Calculated properties

Fe12B4As3 (space group P42/mmc) was studied in DFT-r2SCAN (remark: the magnetic order is undecided), where its total magnetic moment per atom equals 1.5 μ_B/atom. AgHf13O42Zn14 (space group P1) was studied in DFT-HSE06 (remark: the magnetic order is undecided), where its total magnetic moment per atom equals 0.0 μ_B/atom. Within DFT-r2SCAN, In5Mg6Zn (space group P2/m) is found to have a total magnetic moment per atom of 0.0 μ_B/atom. Ta2NbB6 (space group P6/mmm) was studied in DFT-r2SCAN, where its total magnetic moment per atom equals 0.0 μ_B/atom. In3K2O6Tl (space group C2/m) was studied in DFT-r2SCAN, where its total magnetic moment per atom equals 0.0 μ_B/atom. F3Pb (space group P-31c) was studied in HSE06+D3, where its total magnetic moment per atom equals 0.0 μ_B/atom. C6KNb12O6 (space group P-31m) was studied in DFT-r2SCAN, where its total magnetic moment per atom equals 0.0 μ_B/atom. Within DFT-r2SCAN, CaOSc2 (space group P4/nmm) is found to have a total magnetic moment per atom of 0.0 μ_B/atom. Within DFT-r2SCAN, AlBiO5Si (space group P2_1/c) is found to have a total magnetic moment per atom of 0.0 μ_B/atom. lithium gallium disulfide (space group P3m1) was studied in DFT-r2SCAN, where its total magnetic moment per atom equals 0.0 μ_B/atom. Ge2S8Sc8Th (space group P2/m) was studied in DFT-r2SCAN, where its total magnetic moment per atom equals 0.0 μ_B/atom. Within DFT-PBEsol, C2Hf8N8NaY (space group P2/m) is found to have a total magnetic moment per atom of 0.0 μ_B/atom. Within DFT-r2SCAN, IrLa4O7 (space group C2/m) (remark: the magnetic order is undecided) is found to have a total magnetic moment per atom of 0.0 μ_B/atom. Within DFT-r2SCAN, Fe4In2Mn2ScSn4 (space group Cmmm) (remark: the magnetic order is undecided) is found to have a total magnetic moment per atom of 0.0 μ_B/atom. Within DFT-r2SCAN, Cr2O6W (space group P-31m) is found to have a total magnetic moment per atom of 0.0 μ_B/atom. HLiO4Te (space group Pc) was studied in r2SCAN+D4, where its total magnetic moment per atom equals 0.0 μ_B/atom. Within B3LYP, CaMnO5Si (space group C2/c) is found to have a total magnetic moment per atom of 0.0 μ_B/atom. Within DFT-HSE06, Cu10Ge4NiZn (space group P2_1/m) is found to have a total magnetic moment per atom of 0.0 μ_B/atom. C2N4Ti (space group Pn-3m) was studied in DFT-r2SCAN, where its total magnetic moment per atom equals 0.0 μ_B/atom. Within DFT-HSE06, Sr8Zn15PdO24 (space group Pm) is found to have a total magnetic moment per atom of 0.0 μ_B/atom. C6In4Ti9 (space group R-3m) was studied in DFT-r2SCAN, where its total magnetic moment per atom equals 0.0 μ_B/atom. CuMo3Te4 (space group P-1) was studied in r2SCAN+rVV10, where its total magnetic moment per atom equals 0.0 μ_B/atom. Within DFT-r2SCAN, La2IrI2 (space group P-3m1) is found to have a total magnetic moment per atom of 0.0 μ_B/atom. Se2Sr3Te (space group P-3m1) was studied in r2SCAN+rVV10, where its total magnetic moment per atom equals 0.0 μ_B/atom. Within DFT-r2SCAN, Mg20O40WZr9 (space group C2/m) (remark: the magnetic order is undecided) is found to have a total magnetic moment per atom of 0.0 μ_B/atom. Al2LiMg2O48RbSi16V4 (space group P-1) was studied in DFT-r2SCAN, where its total magnetic moment per atom equals 0.0 μ_B/atom. AsBa4BrTe2 (space group I4/mmm) was studied in r2SCAN+rVV10, where its total magnetic moment per atom equals 0.0 μ_B/atom. AuBiLa7O32Ta7 (space group P1) was studied in r2SCANh, where its total magnetic moment per atom equals 0.0 μ_B/atom. CuGe2Hf2PS (space group P4/nmm) was studied in DFT-r2SCAN, where its total magnetic moment per atom equals 0.0 μ_B/atom. Within DFT-PBEsol, O4TeZn (space group P4/m) is found to have a total magnetic moment per atom of 0.0 μ_B/atom. Within r2SCAN+U, HfO30V11 (space group Pm) (remark: the magnetic order is undecided) is found to have a total magnetic moment per atom of 0.0 μ_B/atom. Within DFT-HSE06, BaNaO6SbSn (space group F-43m) is found to have a total magnetic moment per atom of 0.0 μ_B/atom.